Within MS-B86bl, BiFeO₃ in R3m (remark: doubtful: it includes the strain energy of another functional's geometry) is found to have a formation energy per atom of -1.03 eV atom⁻¹.